According to rev-vdW-DF2, MoOCl4 on Mo(110) with 10.7 preadsorbed CO per nm² (1.12 nm² cell) (remark: a pose with a barely broken bond is lower; an adsorbed state may be short-lived; it may split as it lands) has a total net Bader charge summed over the adsorbate atoms of 0.03 e, a Δφ on adsorption of 0.13 eV and a highest adsorbate normal-mode frequency (harmonic approximation) of 1017 cm⁻¹.

At the rev-vdW-DF2 level, CH3CH(CH3)OH on the hfac-covered Rh(111) surface (1.3 hfac nm⁻²) (1.57 nm² cell, hfac: hexafluoroacetylacetonate) shows a total net Bader charge summed over the adsorbate atoms of 0.17 e, a Δφ on adsorption of -0.53 eV and a highest adsorbate normal-mode frequency (harmonic approximation) of 3134 cm⁻¹.

According to r2SCAN+rVV10, NO on Si(111) terminated by one Cl atom per surface Si atom (coverage 0.87 per nm², intact) (remark: the gap nearly closes, so it's sensitive to the cell and method; at best metastable, as a reacted form is lower in r2SCAN+rVV10) has a q_ads (Bader, net) of 0.00 e, a shift in the local vacuum level above the surface upon adsorption of -0.02 eV and an absolute value of the Hirshfeld magnetic moment on the adsorbate of 0.98 Bohr magnetons.

According to r2SCAN+rVV10, ZrCp(NMe2)3 adsorbed on bare Si0.5Ge0.5(100), with buckled dimers (p(2×2)) (coverage 0.82 per nm², intact) (remark: partly dissociated, with a bond stretched by over 18%; one random arrangement of the alloy) has a q_ads (Bader, net) of -0.37 e and a shift in the local vacuum level above the surface upon adsorption of -1.65 eV.

At the r2SCAN+rVV10 level, acetylacetone (enol) adsorbed on Pt(111), with a quarter layer of O in fcc hollows (2×2) (coverage 0.94 per nm², intact) (remark: a bond of the surface opens) shows a q_ads (Bader, net) of 0.58 e and a ΔΦ of -0.78 eV.

At the rev-vdW-DF2 level, SiH3SiH2SiH2 adsorbed on Si-terminated tetragonal WSi2(112) precovered with 9.6 CO per nm² (1.24 nm² cell) (remark: the surface itself rearranges; the layer rearranges into a lower form than its reference; the layer has a lower arrangement that the search missed; the search may have missed a lower arrangement of the layer; may include a further rebuilding of the surface; the layer is metastable) shows a total net Bader charge summed over the adsorbate atoms of 0.30 e, a Δφ on adsorption of -0.25 eV and a highest adsorbate normal-mode frequency (harmonic approximation) of 2193 cm⁻¹.

At the rev-vdW-DF2 level, Cu(CF3C(O)CC(CF3)O)(cod) adsorbed on Al/Cu-terminated θ-CuAl2(101) (cod: 1,5-cyclooctadiene) (remark: some starts fell apart, so it may be short-lived) shows a total net Bader charge summed over the adsorbate atoms of -2.86 e, a change in work function due to adsorption of one adsorbate per 1.88 nm² of 0.19 eV and a highest adsorbate normal-mode frequency (harmonic approximation) of 3062 cm⁻¹.

According to rev-vdW-DF2, Ru/Si-terminated CsCl-type RuSi(110) precovered with 12.3 F per nm², with SiH2Cl2 adsorbed (0.97 nm² cell) (remark: the surface itself rearranges; the layer rearranges into a lower form than its reference; an adsorbed state may be short-lived; it may split as it lands; the layer has a lower arrangement that the search missed; may include a further rebuilding of the surface) has a total net Bader charge summed over the adsorbate atoms of 0.17 e, a Δφ on adsorption of -0.29 eV and a highest adsorbate normal-mode frequency (harmonic approximation) of 1750 cm⁻¹.

At the rev-vdW-DF2 level, atomic H adsorbate on Si-terminated NiSi2(111) with a preadsorbed Si density of 2.6 per nm² (1.15 nm² cell) shows a total net Bader charge summed over the adsorbate atoms of -0.60 e, a Δφ on adsorption of -0.01 eV and a highest adsorbate normal-mode frequency (harmonic approximation) of 2050 cm⁻¹.

At the r2SCAN+rVV10 level, H2O2 adsorbate on bixbyite Y2O3(111) bearing 3.1 bridging F per nm² from fluorination (coverage 0.52 per nm², intact) (remark: at best metastable, as a reacted form is lower in r2SCAN+rVV10) shows a q_ads (Bader, net) of -0.07 e and a shift in the local vacuum level above the surface upon adsorption of 0.32 eV.

At the rev-vdW-DF2 level, adsorbed SiHCl3 on the Ni-terminated δ-phase Ni2Si(100) slab (lattice parameters b < a < c) with a preadsorbed PF3 coverage of 2.9 nm⁻² (1.05 nm² cell) (remark: the layer rearranges into a higher form than its reference, and a lower one may exist; an adsorbed state may be short-lived; it may split as it lands) shows a total net Bader charge summed over the adsorbate atoms of -0.07 e, a Δφ on adsorption of 0.16 eV and a highest adsorbate normal-mode frequency (harmonic approximation) of 1857 cm⁻¹.

According to r2SCAN+rVV10, pyridine adsorbed on α-quartz SiO2(10-10) with 7.6 vicinal silanols per nm² (coverage 0.76 per nm², intact) has a q_ads (Bader, net) of 0.10 e and a shift in the local vacuum level above the surface upon adsorption of -0.85 eV.